4H-SiC, substitutional aluminum on the silicon site next to substitutional boron on the carbon site by r2SCAN → binding energy (Al_Si′ + B_C× ⇌ (Al_Si-B_C)′, positive = bound) 0.20 eV, binding energy (Al_Si′ + B_C′ ⇌ (Al_Si-B_C)′′, positive = bound) -1.02 eV
C₁₂H₈Br₂CoN₄ in Pnnm by r2SCAN+rVV10 shifted to the HSE06 gap → direct absorption onset at α = 10 μm⁻¹ 3.28 eV
Ag2BiAuCl6 in P1 by r2SCAN+rVV10 → electric field gradient Vzz at Au -33.0 ×10²¹ V/m², EFG asymmetry parameter η at the Au site 0.36
Rb₅InPb₈ in R3̄m by HSE06 with spin–orbit coupling → Seebeck coefficient along a at zero doping and T = 900 K -28 μV/K, intrinsic c-axis thermopower at 900 K -102 μV/K
LaY₂Rh in Pnma by r2SCAN → electric field gradient Vzz at La -7.96 ×10²¹ V/m², EFG asymmetry parameter η at the La site 0.96, absolute value of the nuclear quadrupole coupling constant of lanthanum 39.6 MHz, highest La NQR frequency 7.65 MHz, electric field gradient Vzz at Y -5.02 ×10²¹ V/m², EFG asymmetry parameter η at the Y site 0.86
IrAsSe in Pbca, 193Ir Mössbauer spectrum by r2SCAN → Ir Mössbauer ΔEQ -0.86 mm/s, electric field gradient Vzz at Ir -5.03 ×10²¹ V/m², EFG asymmetry parameter η at the Ir site 0.85
Pt₂BiTe in P6̄m2 by r2SCAN → electric field gradient Vzz at Pt -11.2 ×10²¹ V/m², EFG asymmetry parameter η at the Pt site 0.00
InGaAs₂(001) covered by AuCu₃ by r2SCAN with HSE06 band edges (remark: this method failed its lab check) → n-type Schottky barrier height 0.09 eV, p-type Schottky barrier height 0.43 eV
SrCaSn in Pnma by r2SCAN → m* (hole polaron) 0.53 m₀
Li₇TaO₆ in R3, substitutional tungsten on the tantalum site by r2SCAN with HSE06 band edges → ZPL (h⁺ capture at q = 0) 4.02 eV
BiCm₃O₃ in C2/m by r2SCAN shifted to the HSE06 gap → computed E_onset − Eg 0.26 eV, direct absorption onset at α = 10 μm⁻¹ 1.85 eV
TaV2Sn in P4/mmm by r2SCAN with spin–orbit coupling → magnetic anisotropy energy density -0.82 MJ/m³, magnetic anisotropy ΔE -0.17 meV per magnetic atom
BaNbSbO₆ in P3̄1c, substitutional europium on the barium site, growth conditions giving the lowest defect formation energy by r2SCAN with HSE06 band edges → E_f(q = +1, EF = E_VBM) -1.87 eV, E_f(q = 0, EF = E_VBM) 0.61 eV
Ba₃Pd in Imm2 by r2SCAN+rVV10 → 5d-projected local density of states at the Fermi level per eV per barium atom 0.64, 4d-projected local density of states at the Fermi level per eV per palladium atom 0.050
BaCa₂Bi₂ in P3̄m1 by HSE06 with spin–orbit coupling → intrinsic thermopower at 600 K with a scattering rate proportional to the density of states 49 μV/K
CrRh6Zn in P4/mmm by r2SCAN with spin–orbit coupling → magnetic anisotropy energy density 0.098 MJ/m³, magnetic anisotropy ΔE 0.066 meV per magnetic atom
AgCuCoF6 in P-31c by r2SCAN+U → net magnetization 0.0 Bohr magnetons per atom
La₂AuIn₈ in P4/mmm, Au-197 Mossbauer data by r2SCAN → Au Mössbauer ΔEQ -0.05 mm/s
CoNiPt₂ in P4/mmm by r2SCAN with spin–orbit coupling → magnetic anisotropy energy density 2.18 MJ/m³, magnetic anisotropy ΔE 0.36 meV per magnetic atom, μ₀H_K 6.6 T, magnetic hardness parameter κ 2.00, upper bound on (BH)_max 137 kJ/m³
YCo₂RhB in P4/mmm by r2SCAN with spin–orbit coupling → magnetic anisotropy energy density -0.86 MJ/m³, magnetic anisotropy ΔE -0.18 meV per magnetic atom
FrICl₂ in R3̄m by r2SCAN+rVV10 shifted to the HSE06 gap → Vd 21
Sn(IO₃)₄ in P1̄, substitutional niobium on the tin site by r2SCAN+rVV10 with HSE06 band edges → transition level (+1/-1) above Ev 2.88 eV, transition level (+1/-1) below Ec 1.33 eV, transition level (-1/-3) above Ev 3.10 eV, transition level (-1/-3) below Ec 1.11 eV
CaAu₂SnSe₄ in I222 by r2SCAN with spin–orbit coupling → thermopower S (undoped, b direction, 600 K) -8 μV/K
Heusler LiAg₂In, conduction-band electrons by HSE06 with spin–orbit coupling → 300 K Seebeck coefficient when doped to 1e+18 carriers per cubic centimeter 0 μV/K, 300 K Seebeck coefficient when doped to 1e+19 carriers per cubic centimeter 0 μV/K, 300 K Seebeck coefficient when doped to 1e+20 carriers per cubic centimeter 0 μV/K, 300 K Seebeck coefficient when doped to 1e+21 carriers per cubic centimeter 0 μV/K
RbBaFeH₆ in F4̄3m by r2SCAN → fully spin-polarised energy range at the top of the valence band 0.78 eV, energy of the other spin channel's band edge above the conduction band minimum 0.27 eV
CsV4S8 in C2 by r2SCAN shifted to the HSE06 gap → computed E_onset − Eg 0.03 eV, direct absorption onset at α = 10 μm⁻¹ 0.80 eV, α_dir(589 nm) 32 per μm, theoretical maximum power conversion efficiency of a 0.5 μm thick solar cell from direct absorption 17.8 %
A-La₂O₃ by GW (G₀W₀@r2SCAN) → computed band gap 5.6 eV [observed: band gap 6.0 eV (indirect, approximate)]
Bi₂MnSnO₆ in R3 by r2SCAN+U → root-mean-square displacement of Bi along one axis at 298 K 0.088 Å, root-mean-square displacement of Mn along one axis at 298 K 0.088 Å, root-mean-square displacement of Sn along one axis at 298 K 0.073 Å, root-mean-square displacement of O along one axis at 298 K 0.096 Å
MgGaAlTeSe₃ in P1 by r2SCAN+rVV10 → root mean square displacement (RMSD) of Al along the crystallographic a axis at 298 K 0.115 Å, root-mean-square displacement of aluminum atoms along b at 298 K 0.114 Å, u_rms of Al along c at 298 K 0.103 Å, root mean square displacement (RMSD) of Te along the crystallographic a axis at 298 K 0.108 Å, root-mean-square displacement of tellurium atoms along b at 298 K 0.108 Å, u_rms of Te along c at 298 K 0.116 Å
Rb₃Mn₄F₁₂ in Im3̄m by r2SCAN → Curie temperature 165 K, mean-field critical temperature 248 K, Curie–Weiss temperature 248 K, magnon bandwidth W 58 meV, spin stiffness D 53 meV Å², exchange stiffness parameter 1.4 pJ/m
Ba2MgGe2O7 in P-421m, Ni on Mg's site, in the growth that favours it most by r2SCAN with HSE06 band edges → E_form (EF at midgap) 0.48 eV
MnFe in Pmma by r2SCAN with spin–orbit coupling → Mn orbital magnetic moment (spin quantization axis along b) 0.006 μ_B, Fe orbital magnetic moment (spin quantization axis along b) 0.048 μ_B, Mn orbital moment for magnetization along the a axis 0.006 μ_B, Fe orbital moment for magnetization along the a axis 0.049 μ_B